Simulation summary

Compound & Space group & System & Functional & Result \\
\hline
In$_4$N$_3$As & No. 156 & -3.6% [0001] uniaxial strain & HISS & computed band gap E$_g$ 0.00 eV \\
ZnMg$_5$O$_6$ & No. 115 & - & r2SCAN+D3(BJ) & atomic volume 14.3 Å³/atom \\
CuIn2 & Fm-3m & - & HSE06 & mean density of states in a window of roughly ±0.2 eV centred on E$_F$ 0.289 states/eV per atom; mean Fermi speed 15.46 10⁵ m/s \\
In4S3SeTe2 & R3m & on the lattice of Sb4S3SeTe2 & LDA & mean density of states in a window of roughly ±0.2 eV centred on E$_F$ 0.185 states/eV per atom \\